Calculated properties

InAl4Cu3Ni2 in Cm, #8 by DFT-LDA (remark: doubtful: it includes the strain energy of another functional's geometry) => ΔH_mix relative to Ni2Cu3Al5 (Cm) and Ni2Cu3In5 (Cm) 50.42 meV atom⁻¹